First-principles data

* Ga dangling bond (backed by three As) with added OH near the interface of Al2O3 on In0.5Ga0.5As(110), 0.8 Å deep in In₀.₅Ga₀.₅As from interface 2, the bottom (110) face of In₀.₅Ga₀.₅As in contact with Al₂O₃: r2SCAN (remark: one site in one model; shallow levels aren't counted; a lower structure may be missing; the passivant also bonds to other atoms; includes a wider rearrangement of the stack) sole stable charge state within the In₀.₅Ga₀.₅As band gap 0.00 e